Task: estimate the PBE+D3(BJ) result for monoclinic Ge₂O₈SiSn in #12 (-1% uniaxial deformation along [001]).
Answer: hole effective mass (harmonic mean over directions) 1.465 m0

Task: estimate the GFN1-xTB (tight binding) result for GeSi4C5 in I-4m2 (+2.4% uniaxial strain along [110], other dimensions held) (remark: doubtful).
Answer: hole effective mass (harmonic mean over directions) 0.688 m0

Task: estimate the AM05 result for GaScAl2O6 in Pmma (Pmma order with 67% unlike pairs).
Answer: hole effective mass (harmonic mean over directions) 1.385 m0

Task: estimate the DFT (PBE) result for zinc-blende CdS in F-43m (+3% biaxial strain in the (111) plane).
Answer: hole effective mass (harmonic mean over directions) 0.341 m0, energy relative to the unstrained structure 13.23 meV atom⁻¹ and half-trace of the in-plane stress tensor (compression negative) 2.680 GPa
Experimentally, unstrained CdS (P63mc) has a hole mass of 0.8 m_e (density-of-states).

Q: What does r²SCAN+rVV10 give for orthorhombic Hf₃O₈Zr in #25 (remark: doubtful)?
A: The hole effective mass (harmonic mean over directions) is 1.256 m0.

Q: What does WC give for orthorhombic Al₄GaInP₆ in #21?
A: The hole effective mass (harmonic mean over directions) is 0.296 m0.

Task: estimate the DFT (PBEsol) result for tetragonal HfO₅W in #107 (9 GPa) (remark: doubtful).
Answer: hole effective mass (harmonic mean over directions) 1.531 m0

Q: What does DFT (LDA) give for rhombohedral BiGeSbTe₄ in #166 (+1% uniaxial deformation along [11̄00])?
A: The hole effective mass (harmonic mean over directions) is 0.073 m0.

Task: estimate the DFT (PBE) result for monoclinic Pb₂SeTe in #6 (under biaxial strain of +1.5% in the (010) plane).
Answer: hole effective mass (harmonic mean over directions) 0.189 m0 and half-trace of the in-plane stress tensor (compression negative) 0.783 GPa

Task: estimate the LAK result for tetragonal AsGaInP in #115 (under biaxial strain of +1.5% in the (001) plane).
Answer: hole effective mass (harmonic mean over directions) 0.152 m0, energy relative to the unstrained structure 3.573 meV atom⁻¹ and half-trace of the in-plane stress tensor (compression negative) 1.659 GPa

Q: What does DFT (r2SCAN) give for beta-yttrium pyrosilicate (+2% uniaxial deformation along [001]) (remark: doubtful)?
A: The hole effective mass (harmonic mean over directions) is 2.751 m0.

Task: estimate the LAK result for cubic O₆PbSr₂Ti in #225.
Answer: hole effective mass (harmonic mean over directions) 1.222 m0

Task: estimate the DFT (PBEsol) result for orthorhombic Li₄O₈SeTe in #38 (under biaxial strain of -3% in the (001) plane) (remark: doubtful).
Answer: hole effective mass (harmonic mean over directions) 2.094 m0

Task: estimate the GFN1-xTB (tight binding) result for tetragonal C₃Si₂ in #119 (uniaxially strained by +2.4% along [001], zero transverse strain) (remark: doubtful).
Answer: hole effective mass (harmonic mean over directions) 1.007 m0

Q: What does DFT (PBEsol) give for tetragonal BaO₆Sc₂Zr in #121?
A: The hole effective mass (harmonic mean over directions) is 1.103 m0.

Task: estimate the DFT (PBEsol) result for ZrTi3O8 in C222 (-1.2% biaxial strain in the (100) plane) (remark: doubtful).
Answer: hole effective mass (harmonic mean over directions) 2.189 m0

Task: estimate the GFN1-xTB (tight binding) result for monoclinic GeN₈Si₅ in #6.
Answer: hole effective mass (harmonic mean over directions) 1.834 m0

Q: What does LDA+SOC give for trigonal sodium tetrachloroindate in #156 (remark: doubtful)?
A: The hole effective mass (harmonic mean over directions) is 2.095 m0.

Q: What does optB88-vdW give for tetragonal O₆Pb₂SbSc in #123?
A: The hole effective mass (harmonic mean over directions) is 0.616 m0.

Task: estimate the DFT (LDA) result for In2TeS in P21/m (remark: doubtful: the gap is so narrow that the bands may be inverted).
Answer: hole effective mass (harmonic mean over directions) 0.230 m0

Task: estimate the DFT (PBE) result for trigonal Ga₂InO₆Sc in #156 (remark: doubtful).
Answer: hole effective mass (harmonic mean over directions) 0.758 m0

Q: What does DFT (r2SCAN) give for orthorhombic GeO₆Si₂ in #21 (under biaxial strain of -2% in the (010) plane) (remark: doubtful)?
A: The hole effective mass (harmonic mean over directions) is 2.938 m0.

Task: estimate the DFT (PBE) result for trigonal MgO₂Zn in #156 (remark: doubtful).
Answer: hole effective mass (harmonic mean over directions) 0.764 m0

Task: estimate the GFN1-xTB (tight binding) result for monoclinic zirconium disulfide in #14 (uniaxially strained by +1.5% along [001], zero transverse strain).
Answer: hole effective mass (harmonic mean over directions) 0.729 m0, energy relative to the unstrained structure 1.326 meV atom⁻¹ and σ (uniaxial, tension positive) 1.359 GPa

Task: estimate the DFT (r2SCAN) result for Y2Sc2AlInN6 in P2/m (-3% biaxial strain in the (001) plane) (remark: doubtful).
Answer: hole effective mass (harmonic mean over directions) 0.475 m0

Task: estimate the DFT (PBEsol) result for MgCdZnO3 in P21 (+3% biaxial strain in the (001) plane) (remark: doubtful: it relaxed to a cell whose proportions differ from the given one's by over 8%).
Answer: hole effective mass (harmonic mean over directions) 1.503 m0, energy relative to the unstrained structure 6.281 meV atom⁻¹ and half-trace of the in-plane stress tensor (compression negative) 1.964 GPa

Q: What does DFT (PBE) give for monoclinic BGaIn₂N₄ in #8?
A: The hole effective mass (harmonic mean over directions) is 0.179 m0.

Task: estimate the DFT (r2SCAN) result for Sc2AlIn3N6 in C2/m (+1.12% shear strain between [100] and [010]).
Answer: hole effective mass (harmonic mean over directions) 0.496 m0, energy relative to the unstrained structure 0.631 meV atom⁻¹ and σ_shear 1.555 GPa

Task: estimate the PBE+D3(BJ) result for LiBeBi in P4/nmm.
Answer: hole effective mass (harmonic mean over directions) 0.152 m0

Q: What does DFT (LDA) give for magnesium oxide?
A: The hole effective mass (harmonic mean over directions) is 0.866 m0.

Q: What does DFT (r2SCAN) give for rhombohedral CdMg₂O₅Zn₂ in #160 (-1.5% uniaxial deformation along [0001])?
A: The hole effective mass (harmonic mean over directions) is 0.903 m0, the energy relative to the unstrained structure is 1.700 meV atom⁻¹ and the σ (uniaxial, tension positive) is -2.776 GPa.

Q: What does DFT (PBE) give for Bi2PbTiO6 in Pmm2 (remark: doubtful)?
A: The hole effective mass (harmonic mean over directions) is 1.093 m0.